According to r2SCAN, Sr2AuIn intermetallic (space group Amm2) has a volume of 32.7 Å³ per atom. At the r2SCAN level, HfV2In intermetallic (space group P4/mmm) (remark: not the ground state; doubtful) shows a density of states within about 0.2 eV of the Fermi level of 1.321 states/eV per atom, a mean Fermi velocity of 2.078 10⁵ m/s, an elastic constant C11 of 148.8 GPa, an elastic constant C12 of 158.0 GPa, an elastic constant C13 of 119.1 GPa and an elastic constant C33 of 152.6 GPa.